Simulation summary

Crystal  Space group  System  Theory  Result
KTiS2  R3m  -  r²SCAN  μ_Ti 0.78 μ_B
LaZn11Ga  C2/m  -  r²SCAN  CIE L* 89; a* coordinate in CIELAB color space -1; CIELAB b* (+ yellow, − blue) 1; chroma C* 2
Mn2FeAl3  P4/mmm  -  r²SCAN  saturation magnetic polarisation Js 0.44 T; spin polarization at EF -8 %
K2TiI2Br4  C2/m  -  r2SCAN+rVV10  theoretical energy gap 1.48 eV
Cu2Au4AlSn  R-3m  119Sn Mössbauer spectrum  r²SCAN  isomer shift (IS) at the Sn site relative to CaSnO3 or SnO2 2.01 mm/s; tin quadrupole splitting Δ -0.47 mm/s; electric field gradient Vzz at Sn 5.62 ×10²¹ V/m²; EFG asymmetry parameter η at the Sn site 0.00
CuMgPt2O6  Cmmm  -  r2SCAN+U  Mg quadrupolar coupling magnitude 11.0 MHz; highest Mg NQR frequency 3.25 MHz
Cs2SrH2Cl2  I4/mmm  -  HSE  theoretical smallest direct gap 4.74 eV; bandgap calculated with spin–orbit coupling (SOC) 4.74 eV
Y2AgAu3  P-3m1  -  r²SCAN  average QTAIM charge of Y 1.80 e; average QTAIM charge of Ag -0.12 e; average QTAIM charge of Au -1.16 e